- amorphous InGaZnO4 of low density (4.75 g/cm³), O atom (bonded to 1 In, 1 Ga and 1 Zn at 1.84 to 2.05 Å) (the higher in coupling of 2 such), defect-free, quenched sample 5: r2SCAN with semicore states (remark: such values missed their lab check; a learned potential made the glass) quadrupole coupling C_Q of ¹⁷O 5.51 MHz